compound	symmetry	case	theory	E_f [eV per atom]
MgTb2Ge2	P4/mbm	-	DFT-PBEsol	-0.84
Mo2LaTlO8	I-4	-	hybrid DFT (HSE06)	-2.24
Ni4Bi3LaO12	P1	-	r2SCANh	-1.52
Hg8Mg7CuO16	C2/m	-	r2SCANh	-1.52
InScTe3	R-3m	spin polarisation off	DFT (r2SCAN)	-0.92
FeZnLa2O6	C2/m	-	DFT (r2SCAN)	-2.68
In9Rh4Y11	Cmmm	-	DFT (r2SCAN)	-0.78
Lu31YO64	Cm	-	DFT (r2SCAN)	-3.20
Hf2C	P-3m1	-	DFT (r2SCAN)	-0.74
InAgCuTm	F-43m	-	DFT (r2SCAN)	-0.37
ScAuS2	R-3m	-	hybrid DFT (HSE06)	-1.38
GaHf2C	P6_3/mmc	-	DFT (r2SCAN)	-0.85
RuSrSi	P4/nmm	-	DFT (r2SCAN)	-0.65
cubic barium stannate	-	-	hybrid DFT (HSE06)	-2.25
VMo2C2	R-3m	-	DFT (r2SCAN)	-0.25
Bi2Au2Ca3	Immm	-	r2SCAN+rVV10	-0.79